DFT results

When an O vacancy holding one H in amorphous In-Si-Zn oxide (In:Si:Zn = 3:1:2) (charge 0, with H bonded to Zn at 1.68 Å, In at 1.96 Å, and 2.69 Å from the nearest O) is calculated with r2SCAN (remark: a learned potential made the glass), the QTAIM charge of H is -0.46 e.

We ran r2SCAN on an H-occupied O vacancy in amorphous In-Sn oxide with In:Sn = 1:1 (charge 0, H coordinated by Sn at 1.75 Å and In at 1.97 Å, nearest-neighbour O of H at 2.19 Å) (remark: a learned potential made the glass) and found that its QTAIM charge of H is -0.38 e.

When an H-occupied O vacancy in amorphous Ga-Sn oxide with Ga:Sn = 1:1 (charge 0, H coordinated by Ga at 1.55 Å and Sn at 2.33 Å, nearest-neighbour O of H at 2.31 Å) is calculated with r2SCAN (remark: a learned potential made the glass), the QTAIM charge of H is -0.42 e.

When V_OH defect (one H inside an O vacancy) in a-In-Sn-Zn-O with In:Sn:Zn = 1:1:1 (0 charge state, H–In bond lengths 1.83 Å and 2.05 Å, shortest H···O distance 2.67 Å) is calculated with r2SCAN (remark: a learned potential made the glass), the QTAIM charge of H is -0.42 e.